Formula  Case  Method  Remark  Segregation energy at the most stable site, relative to an interstitial site in bulk Si (negative = favorable segregation) [eV]
interstitial Cu at the Σ7 (321)[-111] symmetric tilt grain boundary in diamond-cubic Si  charge +1e, solute coverage 1/1.66 nm⁻²  r2SCAN  not checked against measurements; no finite-size charge correction  -0.48